Formula, Case, Theory, Result
rocksalt magnesium oxide, "Nb replacing Mg, charge +2, spin 1/2, about D4h symmetry", PBEsol on HSE06 geometries, net spin on all the Mg atoms 0.03 electrons; net spin on all the Nb atoms 0.72 electrons; net spin on all the O atoms 0.26 electrons
m-zirconia, "Mg replacing Zr adjacent to Nb replacing Zr, charge state -2, total spin 1/2, approximate point group C1", r²SCAN on HSE06 geometries, net spin on all the Mg atoms 0.00 electrons; net spin on all the Nb atoms 0.72 electrons; net spin on all the O atoms 0.19 electrons; net spin on all the Zr atoms 0.09 electrons